Simulation summary

According to BLYP, a (110)-oriented CoNi3Al3 surface (#44) (10.5 Å film) has a magnetic moment per atom of 0.17 μB per atom. According to r2SCAN+SOC, the (001) surface of GdVO3 (Pnma) (7.9 Å film) (remark: not the ground state) has a magnetic moment per atom of 1.79 μB per atom. At the DFT-LDA level, MnCo4Ge6 (#121) shows a magnetic moment per atom of 0.40 μB per atom. According to DFT-LDA, the (110) surface of NpSe (Fm-3m) (8.0 Å film) has a magnetic moment per atom of 2.21 μB per atom. According to r2SCAN meta-GGA, a (10-11)-oriented FeNi6 surface (#148) (8.2 Å film) has a magnetic moment per atom of 1.08 μB per atom. At the DFT-LDA level, Mg2Cr2O7 (C2/m) shows a magnetic moment per atom of 0.18 μB per atom. At the DFT (PBEsol) level, a (10-10)-oriented film of Mn2Ge (about 14 Å thick, with Ti for the outermost Mn) shows a magnetic moment per atom of 1.23 μB per atom. According to DFT (PBEsol), a (11-20)-oriented MnRh3Ga2 surface (#164) (8.5 Å film) has a magnetic moment per atom of 0.70 μB per atom. At the rMS-RPBEl level, a (110)-oriented ScTiCo2 surface (#123) (6.3 Å film) (remark: doubtful) shows a magnetic moment per atom of 0.18 μB per atom. According to DFT (PBEsol), a (100)-oriented diiron phosphide surface (#62) (11.0 Å film) has a magnetic moment per atom of 0.90 μB per atom. At the HSE06 hybrid DFT level, a (010)-oriented ErSeO3Cl surface (#62) (6.9 Å film) shows a magnetic moment per atom of 0.50 μB per atom. According to MS1, a (100)-oriented BaAgVTe3 surface (#11) (7.8 Å film) has a magnetic moment per atom of 0.33 μB per atom. At the vdW-DF-cx level, a (11-20)-oriented La2CoNiO6 surface (#148) (10.9 Å film) shows a magnetic moment per atom of 0.28 μB per atom. According to HSE06 hybrid DFT, a (110)-oriented Co4Pt surface (#87) (4.0 Å film) has a magnetic moment per atom of 1.73 μB per atom. At the DFT (PBEsol) level, a (10-10)-oriented MgPrGa surface (#189) (6.4 Å film) (remark: doubtful) shows a magnetic moment per atom of 0.84 μB per atom. At the BEEF-vdW level, a (100)-oriented RuCo4Ni2 surface (#107) (5.0 Å film) (remark: doubtful: the cells may differ in a second way, such as a distortion that only some of them made, so their differences needn't come from the stated change) shows a magnetic moment per atom of 1.18 μB per atom. According to HSE06 hybrid DFT, a (110)-oriented FeCo2Pt5Ni2 surface (#123) (7.6 Å film) (remark: doubtful: the cells may be in different spin or electronic states, so their differences needn't come from the stated change) has a magnetic moment per atom of 1.19 μB per atom. At the DFT (PBEsol) level, HfNbMn2 (#123) shows a magnetic moment per atom of 0.11 μB per atom. At the DFT (PBEsol) level, a (010)-oriented film of Hf2Co2Zn (about 10 Å thick (on the ordered crystal's own axes), with Fe for the outermost Co) shows a magnetic moment per atom of 0.18 μB per atom. According to DFT-LDA, a (001)-oriented MnSe2O5 surface (#15) (5.1 Å film) has a magnetic moment per atom of 0.62 μB per atom. At the HSE06 hybrid DFT level, the (110) surface of IrCo2Ga (F-43m) (6.2 Å film) shows a magnetic moment per atom of 1.09 μB per atom. According to DFT (PBEsol), RuCo4In3 (#123) has a magnetic moment per atom of 0.54 μB per atom. According to r2SCAN+rVV10, a (010)-oriented Ca2MnBiO6 surface (#12) (5.6 Å film) (remark: not the ground state) has a magnetic moment per atom of 0.20 μB per atom. According to HLE16, a two-dimensional (2D) nanosheet of PbMnBr4 (#10) (1 layer) has a magnetic moment per atom of 0.83 μB per atom. According to r2SCAN+rVV10, CsNiI3 (#194) (remark: not the ground state) has a magnetic moment per atom of 0.40 μB per atom. At the HSE12s level, a (001)-oriented scheelite holmium orthovanadate surface (11.1 Å film) shows a magnetic moment per atom of 0.67 μB per atom. At the r2SCAN meta-GGA level, a (110)-oriented Fe5Pt4Pd surface (#123) (5.7 Å film) shows a magnetic moment per atom of 1.85 μB per atom. At the DFT (PBEsol) level, the (101) surface of Ti4CrGe3 (I4/mcm) (11.0 Å film) (remark: doubtful) shows a magnetic moment per atom of 0.01 μB per atom. According to SCAN+rVV10, Mn3SiGe (#166) has a magnetic moment per atom of 1.58 μB per atom. At the r2SCAN meta-GGA level, Ti3Co2 (#123) (remark: doubtful: two programs disagree under PBEsol) shows a magnetic moment per atom of 0.31 μB per atom. At the r2SCAN meta-GGA level, a (110)-oriented MnCoPtGa surface (#216) (4.2 Å film) shows a magnetic moment per atom of 1.43 μB per atom. According to HSE06 hybrid DFT, the (10-10) surface of EuCdSn (P63mc) (4.2 Å film) has a magnetic moment per atom of 2.34 μB per atom.